When ordered CaCl0.4Br1.6 (P4/n, #85) is calculated with r2SCAN+rVV10, the mean electron effective mass is 1.01 electron masses.